Calculated properties

ZrNbGa (space group P6<sub>3</sub>/mmc), double counting: fixed, bands: pbesol, kelvin: 600
functional: PBEsol+DMFT at 600 K with a fixed double counting, paramagnetic
DMFT spectral gap in the paramagnetic state: 0.0 eV
DMFT mass enhancement 1/Z: 1.08
linear specific-heat coefficient γ (DMFT, per f.u.): 3.5 mJ/(mol K²)
largest long-lived local moment of the paramagnet along a single axis from dynamical mean-field theory: 0.10 μB
largest DMFT instantaneous on-site magnetic moment (z component): 1.70 μB

wurtzite-kesterite CZSiS
functional: derived from DFT (r2SCAN)
band gap of the r2SCAN starting point for G0W0: 2.13 eV

Sr3MgSb2O9 (space group P-3m1)
functional: diffusion Monte Carlo on cohesion (with LDA's fixed nodes, against r2SCAN)
change in cohesive energy on going from DFT to diffusion QMC: 0.02 eV atom⁻¹

half-Heusler lithium zinc phosphide
functional: r2SCAN+rVV10
compression modulus: 72 GPa

Ti<sub>2</sub>NbZn (space group P4/mmm)
functional: DFT-r2SCAN
total magnetic moment per atom: 0.00 μB/atom

Mn<sub>2</sub>AlC (space group P6<sub>3</sub>/mmc)
functional: PBEsol+DMFT at 600 K with a fixed double counting, paramagnetic
DMFT spectral gap in the paramagnetic state: 0.0 eV
DMFT mass enhancement 1/Z: 3.88
linear specific-heat coefficient γ (DMFT, per f.u.): 104.4 mJ/(mol K²)
largest DMFT instantaneous on-site magnetic moment (z component): 2.39 μB
largest long-lived local moment of the paramagnet along a single axis from dynamical mean-field theory: 1.54 μB

Ni2In-type Rb2S (space group P63/mmc), (11-22) surface
functional: DFT-r2SCAN
ionization energy: 2.34 eV

BaCoN (space group Pnma)
functional: DFT-r2SCAN
theoretical density: 5.62 g/cc
energy above the convex hull of competing phases: -71 meV per atom
cohesion energy: 4.40 eV atom⁻¹

Sc<sub>3</sub>Co<sub>2</sub> (space group C2/m)
functional: DFT-r2SCAN
theoretical density: 4.64 g/cc
energy above the convex hull of competing phases: 105 meV per atom
cohesion energy: 4.44 eV atom⁻¹
electronic density of states at the Fermi level N(E<sub>F</sub>): 0.60 per eV per atom

Ge<sub>2</sub>Te<sub>3</sub> (space group P-31m)
functional: r2SCAN+rVV10
total magnetic moment per atom: 0.00 μB/atom

Zn<sub>4</sub>CoO<sub>5</sub> (space group P3m1)
functional: r2SCAN+U
total magnetic moment per atom: 0.00 μB/atom

Pd<sub>3</sub>Cu<sub>5</sub> (space group Cmmm)
functional: DFT-r2SCAN
compression modulus: 170 GPa

hexagonal Al<sub>4</sub>SiC<sub>4</sub>, (10-10) surface plane
functional: DFT-r2SCAN
E<sub>surf</sub>: 1.83 J/m^2

CdMnTe<sub>2</sub> (space group R3m)
functional: r2SCAN+rVV10
theoretical density: 5.36 g/cc
energy above the convex hull of competing phases: 20 meV per atom
cohesion energy: 2.97 eV atom⁻¹

chalcopyrite copper aluminum selenide (space group I-42d)
functional: DFT-HSE06
calculated band gap E<sub>g</sub>: 2.33 eV
experiment: band gap 2.67 eV (chalcopyrite, 298 K)

LiBO2 (space group I-42d)
functional: diffusion Monte Carlo on cohesion (with LDA's fixed nodes)
atomisation energy per atom calculated with diffusion QMC: 5.96 eV atom⁻¹

CdInAsS (space group R3m)
functional: AFQMC on cohesion (with the RPA's size correction)
cohesive energy from auxiliary-field quantum Monte Carlo: 2.98 eV atom⁻¹
relative correlation contribution to the cohesive energy: 45 %

HgZn<sub>2</sub>Te<sub>3</sub> (space group Cc)
functional: r2SCAN+rVV10
formation energy from the elements: -0.41 eV atom⁻¹

Ti<sub>3</sub>Zn<sub>2</sub>O (space group P4<sub>1</sub>32), (310) surface plane
functional: DFT-r2SCAN
work function φ: 3.87 eV

TlCu<sub>3</sub>S<sub>2</sub> (space group C2/m)
functional: DFT-r2SCAN
total magnetic moment per atom: 0.00 μB/atom

SrNi<sub>4</sub>O<sub>8</sub> (space group R-3m)
functional: DFT-HSE06
formation energy from the elements: -1.26 eV atom⁻¹

La<sub>3</sub>YO<sub>6</sub> (space group R-3)
functional: DFT-HSE06
V/N: 17.4 Å3/atom

Na<sub>7</sub>Al<sub>3</sub>O<sub>8</sub> (space group P-1)
functional: r2SCAN+rVV10
hole self-trapping energy: 1.03 eV
energy of the self-trapped hole level above the valence band maximum: 2.41 eV

SrGe<sub>3</sub> (space group I4/mmm)
functional: DFT-r2SCAN
V/N: 22.8 Å3/atom

ZnAlSbTe (space group Pmm2)
functional: r2SCAN+rVV10
total magnetic moment per atom: 0.00 μB/atom

KCrF<sub>6</sub> (space group R-3)
functional: r2SCAN+U fit to orders, Monte Carlo
T<sub>C</sub> (energy-mapping method): 1.0 K

Ti<sub>2</sub>TaSn (space group Cmcm)
functional: r2SCAN+DMFT at 600 K with a fixed double counting
magnetic-ion contribution to the states at the poorer edge of the DMFT gap (0 if there is no gap or a wide band sets it): 0.00 %

La3MnRuS7 (space group P21)
functional: DFT-HSE06
calculated band gap E<sub>g</sub>: 0.60 eV

double perovskite Ba2MgWO6 (space group Fm-3m), O vacancy
functional: the study of a defect (r2SCAN, against HSE06's band edges)
energy of formation of the defect with the Fermi energy at the gap centre, in the growth limit that favours it: -0.82 eV

AlSiTe<sub>3</sub> (space group R-3)
functional: DFT-r2SCAN
formation energy from the elements: -0.34 eV atom⁻¹

LaN<sub>2</sub> (space group C2/c)
functional: r2SCAN+rVV10
calculated band gap E<sub>g</sub>: 0.00 eV

Na2MgCl4 (space group Pbam)
functional: GW (G₀W₀@r2SCAN)
calculated band gap E<sub>g</sub>: 8.31 eV